Calculated properties

AlGaSc2N4 (P3m1) by HSE06 -> computed smallest direct gap 3.991 eV
Cd2SrRb2S4 (C2/m), +2% biaxial strain in the (001) plane by DD-RSH-CAM -> computed smallest direct gap 3.527 eV
Ba2PdSe (R-3m) by vdW-DF2 -> computed smallest direct gap 1.213 eV
CaBeSbH (P3m1) by HSE06 -> computed smallest direct gap 2.507 eV
TiLi2F6 (P-31m) by DD-RSH-CAM -> computed smallest direct gap 11.10 eV
NbOClBr2 (C2), -2.4% uniaxial strain along [100] by r2SCAN+D3(BJ)-ATM -> computed smallest direct gap 2.353 eV
white P (P-1), at 1 GPa by r2SCAN+D3(BJ) -> computed smallest direct gap 2.921 eV; vs experimental value: P (fibrous red phosphorus, P-1) at ambient pressure: band gap = 1.9 eV
KHS (I4mm) by PBE0 -> computed smallest direct gap 4.675 eV